DFT results

Calculations on cubic MnRhNiSn (space group No. 216) with revPBE yield a DOS near E<sub>F</sub> (about ±0.2 eV) of 0.734 states/eV per atom, a Fermi-surface average of v<sub>F</sub> of 4.152 10⁵ m/s, a spin polarization near the Fermi level of -33.82 % and a maximum atom-resolved spin moment of 3.625 μB. Calculations on PtCu3 (space group Pm-3m) (on the lattice of PtNi3) with DFT-PBEsol yield a DOS near E<sub>F</sub> (about ±0.2 eV) of 0.456 states/eV per atom. With DFT-PBE, we obtain for fluorite-type PtAl2 (space group Fm-3m) a DOS near E<sub>F</sub> (about ±0.2 eV) of 0.392 states/eV per atom and a Fermi-surface average of v<sub>F</sub> of 9.928 10⁵ m/s. With rVV10, we obtain for rhombohedral GeSiCSn (space group No. 160) a DOS near E<sub>F</sub> (about ±0.2 eV) of 0.395 states/eV per atom and a Fermi-surface average of v<sub>F</sub> of 7.682 10⁵ m/s. Calculations on Pt3PdGe2Si2 (space group Pm) (at 4 GPa) with PW91 yield a DOS near E<sub>F</sub> (about ±0.2 eV) of 0.252 states/eV per atom. Calculations on tetragonal HfTiN<sub>2</sub> (space group No. 129) (keeping the HfScN<sub>2</sub> lattice) with DFT-r2SCAN yield a DOS near E<sub>F</sub> (about ±0.2 eV) of 0.398 states/eV per atom. Calculations on WTiS2Se2 (space group P-6m2) with DFT (LDA) yield a DOS near E<sub>F</sub> (about ±0.2 eV) of 0.249 states/eV per atom. Calculations on Heusler Ru<sub>2</sub>TiSn with DFT-PBEsol yield a DOS near E<sub>F</sub> (about ±0.2 eV) of 0.135 states/eV per atom, a Hill shear modulus of 116.6 GPa, a Hill Young's modulus E<sub>H</sub> of 299.1 GPa, a single-crystal elastic constant C11 of 384.5 GPa, a single-crystal elastic constant C12 of 151.0 GPa and a single-crystal elastic constant C44 of 116.5 GPa.